bare Ge(100) in the p(2×2) buckled-dimer reconstruction, N atom (in C9H17N2Zr; bonded to 2 C and Zr, and to Ge of the surface) of the adsorbed product of the step ZrCp(NMe2)3 → Zr(C5H5)(NMe2)2* + NMe2*, θ = 0.78 nm⁻² / r²SCAN+rVV10 (remark: the product may have lower forms) / shortest bond length N-C: 1.47 Å / longest bond length N-C: 1.48 Å / bond length N-Zr: 2.32 Å / bond length N-Ge (to the surface): 2.01 Å / height above the adsorbate-free surface's top heavy atom: 1.3 Å